Crystal & Space group & Method & Result \\
\hline
Ba1 Co1 O6 Sr1 U1 & No. 2 & r²SCAN+U & minimum splitting between the top two valence bands near the VBM 0.00 eV; depth of the highest opposite-spin valence state below the valence band maximum 0.00 eV \\
Al8 Cu3 Ga1 O15 & No. 1 & DFT-r2SCAN & minimum splitting between the top two valence bands near the VBM 0.06 eV; m$_{h}$* along the lightest direction 2.83 m₀; splitting between the top two valence bands at the VBM 0.07 eV \\